Calculated properties

## amorphous In-Ga oxide (In:Ga = 1:5), O atom (bonded to 3 Ga; 3.23 Å from the defect) at an O vacancy with two H 4.0 and 5.8 Å away (charge +2; as one H on metal and a hydroxyl; the missing O was bonded to 3 Ga; the metals nearest to the vacant site are Ga at 2.1 Å, Ga at 2.2 Å, Ga at 2.6 Å, Ga at 2.8 Å and Ga at 3.0 Å)
LAK on r2SCAN geometries results
remark: such values missed their lab check; a learned potential made the glass; includes a lasting rearrangement of the glass
¹⁷O quadrupolar coupling constant C_Q: 4.40 MHz

## amorphous In-Ga-Zn oxide (In:Ga:Zn = 2:1:2), O atom (bonded to 1 In, 1 Ga and 1 Zn; to 2 In, 1 Ga and 1 Zn without the defect; 3.19 Å from the defect) at an O vacancy (charge +2; the missing O was bonded to 2 In and 1 Zn; nearest metals In at 2.2 Å, In at 2.3 Å, Zn at 2.5 Å, Zn at 2.9 Å and Ga at 3.5 Å)
r²SCAN results
remark: such values missed their lab check; a learned potential made the glass
¹⁷O quadrupolar coupling constant C_Q: 4.41 MHz
asymmetry η_Q of the quadrupole coupling tensor: 0.74

## amorphous In-Ga-Zn-O (In:Ga:Zn = 1:4:1), O atom (bonded to 2 Ga and 1 Zn; 3.89 Å from the defect) at an O vacancy (charge +2; the missing O was bonded to 2 Ga and 1 Zn; nearest metals Zn at 2.0 Å, Ga at 2.4 Å, Ga at 3.0 Å, Zn at 3.5 Å and In at 3.6 Å)
HSE06 on r2SCAN geometries results
remark: such values missed their lab check; a learned potential made the glass
¹⁷O quadrupolar coupling constant C_Q: 5.95 MHz

## amorphous In-Ga oxide (In:Ga = 1:2), O atom (bonded to 1 In and 2 Ga at 1.87 to 2.22 Å), defect-free, quenched sample 3
LAK on r2SCAN geometries results
remark: such values missed their lab check; a learned potential made the glass
¹⁷O quadrupolar coupling constant C_Q: 3.78 MHz

## amorphous Ga-Zn mixed oxide with a molar Ga-to-Zn ratio of 2:1, O atom (bonded to 2 Ga and 1 Zn; 3.13 Å from the defect) at interstitial H (charge +1; as a hydroxyl; nearest metals Ga at 2.3 Å, Zn at 2.6 Å, Zn at 2.6 Å, Ga at 3.1 Å and Zn at 3.1 Å)
LAK on r2SCAN geometries results
remark: such values missed their lab check; a learned potential made the glass
¹⁷O quadrupolar coupling constant C_Q: 3.48 MHz

## amorphous In-Ga-Zn-O (In:Ga:Zn = 5:1:3), O atom (bonded to 3 In at 2.04 to 2.10 Å), defect-free, quenched sample 5
r2SCAN with semicore states results
remark: such values missed their lab check; a learned potential made the glass
¹⁷O quadrupolar coupling constant C_Q: 3.98 MHz

## amorphous In-Zn mixed oxide with a molar In-to-Zn ratio of 1:1, O atom (bonded to 2 In and 1 Zn; 3.85 Å from the defect) at an O vacancy (charge +2; the missing O was bonded to 1 In and 2 Zn; nearest metals Zn at 2.0 Å, Zn at 2.1 Å, In at 2.2 Å, Zn at 3.4 Å and Zn at 3.6 Å)
LAK on r2SCAN geometries results
remark: such values missed their lab check; a learned potential made the glass
¹⁷O quadrupolar coupling constant C_Q: 2.79 MHz

## amorphous In-Ga-Zn-O (In:Ga:Zn = 2:3:1), O atom (neighbours Ga at 1.83 Å (which has 4 O), Zn at 1.95 Å (4 O), Zn at 1.98 Å (4 O); 2.85 Å from the defect) at an O vacancy with one H 3.9 Å away (charge -1; as H on metal; the missing O was bonded to 1 In, 2 Ga and 1 Zn; the metals nearest to the vacant site are Zn at 1.5 Å, Ga at 1.8 Å, Ga at 2.1 Å, Zn at 2.6 Å and In at 3.6 Å)
HSE06 on r2SCAN geometries results
remark: such values missed their lab check; a learned potential made the glass; metals trap two of the electrons, and in HSE06 such forms are almost never as stable as charge +1
¹⁷O quadrupolar coupling constant C_Q: 5.49 MHz
asymmetry η_Q of the quadrupole coupling tensor: 0.20

## amorphous In-Ga oxide (In:Ga = 2:1), O atom (bonded to 3 In and 1 Ga; 2.90 Å from the defect) at interstitial H (charge -1; as H on metal; nearest metals In at 1.9 Å, In at 1.9 Å, Ga at 2.3 Å, In at 3.2 Å and Ga at 3.3 Å)
r²SCAN results
remark: such values missed their lab check; a learned potential made the glass; usually not the lowest form at this charge
¹⁷O quadrupolar coupling constant C_Q: 1.89 MHz
asymmetry η_Q of the quadrupole coupling tensor: 0.69

## amorphous In-Ga-Zn-O (In:Ga:Zn = 3:2:1), O atom (bonded to 1 In and 2 Ga; 2.81 Å from the defect) at an O vacancy with one H 2.8 Å away (charge -1; as H on metal; the missing O was bonded to 4 In; the metals nearest to the vacant site are In at 1.7 Å, In at 2.0 Å, In at 2.2 Å, In at 2.4 Å and Ga at 3.4 Å)
HSE06 on r2SCAN geometries results
remark: such values missed their lab check; a learned potential made the glass; it may ionize in a larger cell; metals trap two of the electrons, and in HSE06 such forms are almost never as stable as charge +1
¹⁷O quadrupolar coupling constant C_Q: 5.13 MHz

## amorphous In-Ga oxide (In:Ga = 3:1), O atom (bonded to 3 In and 1 Ga at 1.82 to 2.35 Å), defect-free, quenched sample 5
LAK on r2SCAN geometries results
remark: such values missed their lab check; a learned potential made the glass
¹⁷O quadrupolar coupling constant C_Q: -2.78 MHz

## amorphous In-Ga-Zn-O (In:Ga:Zn = 1:3:6), O atom (bonded to 1 Ga and 3 Zn; 3.34 Å from the defect) at an O vacancy (charge +2; the missing O was bonded to 1 Ga and 3 Zn; nearest metals Zn at 2.0 Å, Zn at 2.5 Å, Zn at 2.8 Å, Zn at 2.8 Å and Ga at 3.0 Å)
r²SCAN results
remark: such values missed their lab check; a learned potential made the glass; includes a lasting rearrangement of the glass; the sign means little, as η is near 1
¹⁷O quadrupolar coupling constant C_Q: 2.17 MHz
asymmetry η_Q of the quadrupole coupling tensor: 0.98

## amorphous In-Zn mixed oxide with a molar In-to-Zn ratio of 5:1, O atom (bonded to 3 In; 3.48 Å from the defect) at interstitial H (charge +1; as a hydroxyl; nearest metals In at 2.5 Å, In at 2.6 Å, In at 2.7 Å, In at 2.8 Å and Zn at 2.9 Å)
HSE06 on r2SCAN geometries results
remark: such values missed their lab check; a learned potential made the glass
¹⁷O quadrupolar coupling constant C_Q: 5.61 MHz

## amorphous Ga-Zn mixed oxide with a molar Ga-to-Zn ratio of 1:5, O atom (bonded to 4 Zn; 2.92 Å from the defect) (the lower in coupling of 2 such) at an O vacancy holding one H (charge +1; as H on metal; the missing O was bonded to 5 Zn; nearest metals Zn at 1.9 Å, Zn at 2.3 Å, Zn at 2.3 Å, Zn at 2.4 Å and Zn at 2.7 Å)
r²SCAN results
remark: such values missed their lab check; a learned potential made the glass
¹⁷O quadrupolar coupling constant C_Q: -4.19 MHz
asymmetry η_Q of the quadrupole coupling tensor: 0.13

## amorphous Ga-Zn mixed oxide with a molar Ga-to-Zn ratio of 5:1, O atom (bonded to 3 Ga; 2.19 Å from the defect) at an O vacancy (charge +2; the missing O was bonded to 2 Ga and 1 Zn; nearest metals Zn at 2.2 Å, Ga at 2.4 Å, Ga at 2.9 Å, Zn at 3.3 Å and Ga at 3.3 Å)
HSE06 on r2SCAN geometries results
remark: such values missed their lab check; a learned potential made the glass; includes a lasting rearrangement of the glass
¹⁷O quadrupolar coupling constant C_Q: 4.23 MHz

## amorphous In-Ga mixed oxide with a molar In-to-Ga ratio of 1:1, O atom (bonded to 2 In and 1 Ga; 2.74 Å from the defect) at an O vacancy holding one H (charge -1; as H on metal; the missing O was bonded to 4 In; nearest metals In at 2.0 Å, In at 2.1 Å, In at 2.3 Å, In at 2.4 Å and In at 3.8 Å)
HSE06 on r2SCAN geometries results
remark: such values missed their lab check; a learned potential made the glass; it may ionize in a larger cell; metals trap two of the electrons, and in HSE06 such forms are almost never as stable as charge +1
¹⁷O quadrupolar coupling constant C_Q: 5.94 MHz

## amorphous Ga-Zn mixed oxide with a molar Ga-to-Zn ratio of 1:1, O atom (bonded to 2 Ga and 1 Zn; to 1 Ga and 2 Zn without the defect; 1.91 Å from the defect) at an O vacancy (charge +2; the missing O was bonded to 3 Ga; nearest metals Ga at 1.8 Å, Ga at 2.2 Å, Ga at 2.5 Å, Zn at 2.9 Å and Zn at 3.8 Å)
r²SCAN results
remark: such values missed their lab check; a learned potential made the glass; includes a lasting rearrangement of the glass
¹⁷O quadrupolar coupling constant C_Q: 4.62 MHz
asymmetry η_Q of the quadrupole coupling tensor: 0.17

## amorphous In-Ga-Zn-O (In:Ga:Zn = 4:1:1), O atom (bonded to 3 In; to 3 In and 1 Zn without the defect; 2.78 Å from the defect) at an O vacancy with one H 2.9 Å away (charge -1; as H on metal; the missing O was bonded to 3 In and 1 Zn; the metals nearest to the vacant site are In at 1.9 Å, In at 2.1 Å, Zn at 2.2 Å, In at 2.2 Å and In at 3.6 Å)
r²SCAN results
remark: such values missed their lab check; a learned potential made the glass; it may ionize in a larger cell; metals trap two of the electrons, and in HSE06 such forms are almost never as stable as charge +1
¹⁷O quadrupolar coupling constant C_Q: 4.49 MHz
asymmetry η_Q of the quadrupole coupling tensor: 0.67

## amorphous In-Zn mixed oxide with a molar In-to-Zn ratio of 2:1, O atom (bonded to 4 In and 1 Zn; 3.18 Å from the defect) at an O vacancy with one H 2.8 Å away (charge -1; as H on metal; the missing O was bonded to 3 In; the metals nearest to the vacant site are In at 1.4 Å, Zn at 2.0 Å, Zn at 2.4 Å, In at 2.5 Å and Zn at 3.2 Å)
LAK on r2SCAN geometries results
remark: such values missed their lab check; a learned potential made the glass; the structure isn't a minimum in HSE06; it may ionize in a larger cell; metals trap two of the electrons, and in HSE06 such forms are almost never as stable as charge +1
¹⁷O quadrupolar coupling constant C_Q: -1.55 MHz

## amorphous Ga-Zn mixed oxide with a molar Ga-to-Zn ratio of 1:2, O atom (bonded to 2 Ga and 2 Zn; to 1 Ga and 2 Zn without the defect; 2.95 Å from the defect) at interstitial H (charge -1; as H on metal; nearest metals Ga at 1.5 Å, Ga at 2.6 Å, Zn at 2.9 Å, Zn at 3.0 Å and Ga at 3.1 Å)
r²SCAN results
remark: such values missed their lab check; a learned potential made the glass; usually not the lowest form at this charge; includes a lasting rearrangement of the glass
¹⁷O quadrupolar coupling constant C_Q: 3.05 MHz
asymmetry η_Q of the quadrupole coupling tensor: 0.78

## amorphous In-Ga-Zn oxide (In:Ga:Zn = 10:1:1), O atom (bonded to 2 In and 1 Ga; 3.85 Å from the defect) at an O vacancy (charge 0; the missing O was bonded to 4 In; nearest metals In at 1.8 Å, In at 2.0 Å, In at 2.4 Å, In at 2.7 Å and In at 3.9 Å)
HSE06 on r2SCAN geometries results
remark: such values missed their lab check; a learned potential made the glass
¹⁷O quadrupolar coupling constant C_Q: 5.80 MHz

## amorphous In-Zn oxide (In:Zn = 1:2), O atom (bonded to 1 In and 2 Zn; to 2 In and 2 Zn without the defect; 2.77 Å from the defect) at an O vacancy holding two H (charge +2; as one H on metal and a hydroxyl; the missing O was bonded to 1 In and 3 Zn; nearest metals Zn at 1.9 Å, Zn at 2.0 Å, In at 2.2 Å, Zn at 2.2 Å and Zn at 2.8 Å)
LAK on r2SCAN geometries results
remark: such values missed their lab check; a learned potential made the glass
¹⁷O quadrupolar coupling constant C_Q: 4.60 MHz